Simulation summary

compound & symmetry & case & functional & result & measured \\
\hline
AlCCrTi & P3m1 & - & DFT (PBEsol) & lattice parameter a 2.920 Å; lattice parameter c 26.22 Å; density 4.764 g/cm3; average nearest-neighbor distance ⟨d$_{NN}$⟩ 2.176 Å; minimum first-shell distance around Al 2.656 Å; maximum first-shell Al–neighbour separation r$_{max}$ 2.920 Å & - \\
Ga$_2$SeTe & P$\bar{6}$m2 & at 4 GPa & PBE+D3(BJ) & lattice parameter a 3.844 Å; lattice parameter c 15.30 Å; density 5.870 g/cm3; average nearest-neighbor distance ⟨d$_{NN}$⟩ 2.468 Å; minimum first-shell distance around Ga 2.384 Å; maximum first-shell Ga–neighbour separation r$_{max}$ 2.602 Å & - \\
AlO$_6$Si$_2$ & C222 & - & DFT (PBEsol) & lattice parameter a 5.097 Å; b lattice parameter 9.193 Å; lattice parameter c 5.797 Å; density 2.190 g/cm3; average nearest-neighbor distance ⟨d$_{NN}$⟩ 1.626 Å; minimum first-shell distance around O 1.607 Å & - \\
Ag$_4$Bi & Ccce & at 1 GPa & DFT (r2SCAN) & lattice parameter a 5.646 Å; b lattice parameter 15.17 Å; lattice parameter c 4.941 Å; density 10.05 g/cm3; average nearest-neighbor distance ⟨d$_{NN}$⟩ 2.835 Å; minimum first-shell distance around Ag 2.808 Å & - \\
Sr2RuNbO6 & P4/mmm & -2% uniaxial strain along [001] & DFT (PBEsol) & lattice parameter a 5.624 Å; lattice parameter c 3.891 Å; density 6.275 g/cm3; average nearest-neighbor distance ⟨d$_{NN}$⟩ 2.119 Å; minimum first-shell distance around Ru 1.946 Å; maximum first-shell Ru–neighbour separation r$_{max}$ 2.017 Å & - \\
Hf$_2$Si$_4$TaTi & Pmmm & - & DFT (PBEsol) & lattice parameter a 3.708 Å; b lattice parameter 4.548 Å; lattice parameter c 7.544 Å; density 9.114 g/cm3; average nearest-neighbor distance ⟨d$_{NN}$⟩ 2.617 Å & - \\
Fe$_2$MnNi$_3$ & P4/mmm & -1.6% biaxial strain in the (001) plane & DFT (LDA) & lattice parameter a 2.354 Å; lattice parameter c 10.82 Å; density 9.489 g/cm3; average nearest-neighbor distance ⟨d$_{NN}$⟩ 2.354 Å; minimum first-shell distance around Fe 2.354 Å; maximum first-shell Fe–neighbour separation r$_{max}$ 2.472 Å & - \\
Mn8Co13Ga2C6 & Fm-3m & - & DFT (PBE) & lattice parameter a 10.46 Å & - \\
Ge & - & at 3 GPa & DFT (PBE) & lattice parameter a 5.672 Å; density 5.288 g/cm3; average nearest-neighbor distance ⟨d$_{NN}$⟩ 2.456 Å; Ge-site bond length averaged over the 4 nearest neighbours 2.456 Å & Ge (Fd-3m) at ambient pressure: density 5.33 g/cm³ (300 K); Ge (fcc lattice, Fd-3m) at ambient pressure: a = 5.657 Å \\
O$_6$SnSr$_2$Zr & Fm$\bar{3}$m & - & DFT (PBEsol) & lattice parameter a 8.184 Å; density 5.831 g/cm3; average nearest-neighbor distance ⟨d$_{NN}$⟩ 2.210 Å & - \\
Li$_7$NaO$_4$ & Cm & +1% biaxial strain in the (010) plane & DFT (PBEsol) & lattice parameter a 11.46 Å; b lattice parameter 3.281 Å; lattice parameter c 5.855 Å; density 2.079 g/cm3; average nearest-neighbor distance ⟨d$_{NN}$⟩ 1.953 Å; minimum first-shell distance around O 1.875 Å & - \\
O$_3$SrTi & R3m & - & DFT (PBEsol) & lattice parameter a 5.511 Å; lattice parameter c 6.756 Å; density 5.143 g/cm3; average nearest-neighbor distance ⟨d$_{NN}$⟩ 2.069 Å; minimum nearest-neighbour distance for Ti 1.910 Å & O3SrTi (Pm-3m): density 5.123 g/cm³ (298 K) \\